DFT results

PBE0-D3(BJ) run on gas-phase reaction V(NiPr2)4 → V(NiPr2)3 + NiPr2 finished: length of the V-N bond to the dissociating ligand before dissociation = 1.896 Å, Σ(Wiberg-Mayer bond orders) to the leaving ligand = 0.91, reciprocal of the compliance constant of the bond that breaks = 274 N/m, sum of Bader atomic charges over the leaving ligand in the reactant = -0.50 e, De (frozen fragment geometries) = 319 kJ mol⁻¹
PBE0-D3(BJ) run on gas-phase reaction V(NMe2)4 → V(NMe2)3 + NMe2 finished: length of the V-N bond to the dissociating ligand before dissociation = 1.859 Å, Σ(Wiberg-Mayer bond orders) to the leaving ligand = 0.93, reciprocal of the compliance constant of the bond that breaks = 319 N/m, sum of Bader atomic charges over the leaving ligand in the reactant = -0.49 e, De (frozen fragment geometries) = 314 kJ mol⁻¹